Calculated properties

Q: What does WC give for PtIr5 [Cmmm]?
A: The D(E) averaged from about 0.2 eV below to about 0.2 eV above EF is 1.016 states/eV per atom.

Q: What does SevenNet-0 (machine-learned potential) give for GaAl3S4Te2 [Cm]?
A: The lowest optical phonon frequency at Γ (imaginary shown as negative) is 24.37 cm^-1.

Task: estimate the WC result for Zn2AuRu [Fm-3m].
Answer: D(E) averaged from about 0.2 eV below to about 0.2 eV above EF 0.388 states/eV per atom and mean Fermi velocity ⟨vF⟩ 5.401 10⁵ m/s

Q: What does DFT-r2SCAN give for SnZrTiWS8 [P-1] (remark: doubtful: the cell and its end members may not have kept one structure)?
A: The energy of mixing ΔE_mix (reference states: WTiSn2S8 and WTiZr2S8, both in space group C2/m) is -0.973 meV atom⁻¹.

Task: estimate the DFT-HSE06 result for Au2YBa [P4/mmm].
Answer: lowest optical phonon frequency at Γ (imaginary shown as negative) 51.33 cm^-1

Task: estimate the r2SCAN0 result for YLaLi2Se4 [P2/m].
Answer: calculated VBM–CBM gap 3.39 eV

Task: estimate the DFT-r2SCAN result for HfInS [P4/nmm].
Answer: crystal density 9.029 g/cc, average nearest-neighbor distance ⟨dNN⟩ 2.658 Å, unit-cell parameter a 3.780 Å, lattice parameter c 8.378 Å and mean distance between the indium site and the 4 closest atoms 2.673 Å

Task: estimate the r2SCAN+SOC result for Ga2Ti4VTa [I4/mmm].
Answer: calculated VBM–CBM gap 0.00 eV

Task: estimate the DFT-PBEsol result for Al2CuNiPt2Ti2 [P-4m2] (at 5 GPa).
Answer: mean atomic volume 13.6 Å3/atom

Q: What does SevenNet-l3i5 (machine-learned potential) give for SrHgF4 [P4/nmm] (2 + 2 superlattice)?
A: The bulk modulus B is 85 GPa.

Q: What does SOGGA give for CdSiN2 [I-42d] (+2.4% biaxial strain in the (001) plane) (remark: without LO-TO splitting)?
A: The highest optical phonon frequency at Γ is 889 cm^-1.

Q: What does DFT-PBEsol give for GaCu2BTe4 [I-4]?
A: The harmonic mean of the directional hole effective masses is 0.293 mₑ, the modulus of rigidity (Hill average) is 33.25 GPa, the Hill-averaged Young's modulus is 85.43 GPa, the single-crystal elastic constant C11 is 96.32 GPa, the single-crystal elastic constant C12 is 50.17 GPa and the single-crystal elastic constant C13 is 51.83 GPa.

Q: What does DFT (LDA) give for Li5NBr2 [Immm] (+2.25% shear strain between [010] and [100])?
A: The calculated minimum direct band gap is 2.343 eV.

Task: estimate the PET-MAD-S 1.6 (machine-learned potential) result for RuNb3CN2 [Imm2].
Answer: lowest optical phonon frequency at Γ (imaginary shown as negative) -107.3 cm^-1

Task: estimate the PET-OMat-S (machine-learned potential) result for Zn5SSe3Te [Imm2].
Answer: lowest optical phonon frequency at Γ (imaginary shown as negative) 45.32 cm^-1, average lattice thermal conductivity at 300 K 8.037 W/m-K and direction-averaged lattice contribution to the thermal conductivity at 300 K with every element isotopically pure 8.277 W/m-K

Q: What does DFT-r2SCAN give for CsKPt3Se4 [Fmm2]?
A: The conduction-band effective mass is 0.75 mₑ.